Computed values

At the PW91 level, a sheet of H2MnO2 (-1% biaxial strain in its plane) shows a largest atomic spin magnetic moment of 4.598 μB, a strain energy per atom of 0.919 meV per atom and a mean in-plane 2D stress (positive = tensile) of -0.812 N/m.